Formula; Symmetry; Functional; Remark; Result
strontium bismuth oxide (Sr7Bi2O12); R32; HSE; -; "computed minimum direct energy gap 3.54 eV; computed Eg (with SOC) 3.38 eV; density ρ 5.93 g cm⁻³; decomposition energy (negative if stable) -1 meV per atom"
CaLaAlGeN4; P21; HSE; -; "computed minimum direct energy gap 4.15 eV; computed Eg (with SOC) 4.05 eV; density ρ 5.15 g cm⁻³; decomposition energy (negative if stable) 75 meV per atom"
TlYTeSe; R3m; HSE; -; "computed minimum direct energy gap 2.36 eV; computed Eg (with SOC) 1.27 eV"
Li4Ba6Mg2NF17; P4/mmm; HSE; -; "computed minimum direct energy gap 2.06 eV; computed Eg (with SOC) 1.83 eV"
zinc beryllium oxide (ZnBe2O3); Cmc21; HSE; -; computed minimum direct energy gap 5.83 eV
Hf2TiGeO8; I-4; HSE; -; computed minimum direct energy gap 5.31 eV
CaTa2O6; P-31m; r²SCAN; -; computed minimum direct energy gap 4.75 eV
Na2S·5H2O; Cmcm; HSE; -; computed minimum direct energy gap 4.75 eV
magnesium pyrovanadate; P-1; HSE; -; computed minimum direct energy gap 4.34 eV
barium yttrium copper telluride (BaYCuTe3); Cmcm; HSE; -; "computed minimum direct energy gap 1.52 eV; computed Eg (with SOC) 0.96 eV"
Ca4Bi4UO13; P4/m; HSE; -; computed minimum direct energy gap 2.96 eV
tungsten molybdenum telluride (W8Mo5Te26); Ama2; HSE; -; "computed minimum direct energy gap 1.48 eV; computed Eg (with SOC) 1.17 eV"
AgCdBr3; R-3; HSE; -; "computed minimum direct energy gap 3.26 eV; density ρ 4.90 g cm⁻³; decomposition energy (negative if stable) 19 meV per atom"
(N2O)(CF4)2(PF5)5; R3m; r2SCAN+rVV10; -; computed minimum direct energy gap 6.90 eV
Hf2As4O13; P21; HSE; -; "computed minimum direct energy gap 4.60 eV; computed Eg (with SOC) 4.53 eV"
NaH2PO4; P21/c; HSE; -; computed minimum direct energy gap 7.34 eV
potassium lithium phosphide (KLi2P); Pmmn; HSE; -; computed minimum direct energy gap 1.69 eV
IrSiS; P21/c; HSE; -; "computed minimum direct energy gap 1.55 eV; computed Eg (with SOC) 0.46 eV"
copper bismuth oxide; P42/mbc; HSE; -; computed minimum direct energy gap 3.39 eV
lanthanum yttrium oxide (La5Y3O12); I212121; HSE; -; "computed minimum direct energy gap 4.91 eV; computed Eg (with SOC) 4.69 eV; density ρ 5.65 g cm⁻³; decomposition energy (negative if stable) 26 meV per atom"
ZnMo3S4; P1; HSE; -; computed minimum direct energy gap 1.88 eV
CuGaSi2O6; C2/c; HSE; -; "computed minimum direct energy gap 2.93 eV; computed Eg (with SOC) 2.88 eV"
HgGeF6; R-3; HSE; -; computed minimum direct energy gap 4.98 eV
Mg2ScO2(BO3); Pbam; HSE; -; computed minimum direct energy gap 5.58 eV
cerium praseodymium fluoride (CePrF6); P321; HSE; 4f levels left out; computed minimum direct energy gap 4.80 eV
RaBa(O2)2; C2/m; HSE; -; computed minimum direct energy gap 3.97 eV
Zr6VBr11; P-1; HSE; -; computed minimum direct energy gap 1.39 eV
NbXeF7; P-1; HSE; -; computed minimum direct energy gap 5.03 eV
magnesium indium sulfide; Fd-3m; HSE; -; "computed minimum direct energy gap 2.75 eV; computed Eg (with SOC) 2.73 eV"
Cd2Sn2Sb3As; C2; HSE; -; "computed minimum direct energy gap 0.16 eV; computed Eg (with SOC) 0.00 eV"
Bi2CrO4(SeO4)2; C2/c; HSE; -; "computed minimum direct energy gap 3.76 eV; computed Eg (with SOC) 3.47 eV"
Na2HfTeO6; P-31c; r²SCAN; -; computed minimum direct energy gap 3.28 eV